Simulation summary

Compound & Case & Theory & Length of the new O-H bond in the product [Å] \\
\hline
α-cristobalite SiO2(101) with 4.9 single silanols per nm² & etch step (*O)Si(OH)3 + H2O(g) → *OH + Si(OH)4(g) (H2O breaking the last Si-O back bond; once the site has reacted with 2 H2O), 1.63 nm² cell & r2SCAN+rVV10 & 0.97 \\